Calculated properties

1. Bi7CoSb24Se48 (space group P1): r2SCAN+rVV10 (remark: the magnetic order is undecided) largest atomic magnetic moment 2.37 μ_B, magnetization 0.02 T, Fermi-level spin polarization magnitude 5 %, energy by which FM order is favored over the best competing order 0.0 meV per magnetic atom
2. CoTi4N2 (space group No. 63): r2SCAN+rVV10 (remark: the magnetic order is undecided) largest atomic magnetic moment 0.71 μ_B, magnetization 0.00 T, Fermi-level spin polarization magnitude 0.00 %, energy by which FM order is favored over the best competing order -5 meV per magnetic atom